DFT results

Formula; System; Theory; Remark; Result
Ru(cyclo[C(CH2CH2)CHCHCHCH])(dmpd) adsorbed on Ru(10-11); dmpd: 2,4-dimethylpentadienyl; optB88-vdW//rev-vdW-DF2; the same calculation in rev-vdW-DF2 missed its lab check; formation energy (against Ru(s), CH4(g) and H2(g)) 9.66 eV
CH3CO adsorbed on Mo(110); -; rev-vdW-DF2; this method missed its lab check; formation energy (against CH4(g), H2O(g) and H2(g)) 0.56 eV